| Compound | Space group | Functional | Remark | Energy of mixing from Pt2AuCu5 and Pt2AuPd5 in the I4/mmm structure [meV/atom] |
|---|---|---|---|---|
| Pt₂AuCuPd₄ | I4/mmm | DFT (LDA) | doubtful: it includes the strain energy of another functional's geometry | -0.380 |